Calculated properties

scandium indium sulfide (ScInS3) in P2_1/m, no. 11, +0.75% uniaxial strain along [010] by r²SCAN+D3(BJ) -> strain energy 0.322 meV per atom, uniaxial stress (tension positive) 0.598 GPa
copper germanide in I4/mmm, no. 139 by MACE-MPA-0 (machine-learned potential) -> volume per atom 13 Å³/atom